Simulation summary

compound; system; theory; remark; result
XeF2/h-BN (freestanding monolayer); molecular adsorbate, areal density 0.74 nm⁻²; r2SCAN+rVV10; at best metastable, as a reacted form is lower in r2SCAN+rVV10; "substrate deformation energy E_def,sub 0.00 eV; adsorbate preparation energy 0.00 eV; interaction energy between the deformed adsorbate and the deformed surface -0.27 eV; non-local van der Waals contribution to the adsorption energy -0.17 eV; adsorption ΔZPE 0.01 eV; largest harmonic wavenumber of the adsorbed species 538 cm^-1"
gas-phase dissociative electron attachment e⁻ + SiCpF2 → SiF2 + Cp⁻; -; B2GP-PLYP-D3(BJ)//ωB97X-D3(BJ); not checked against measurements; thermochemical reaction threshold ΔE(0 K) -0.74 eV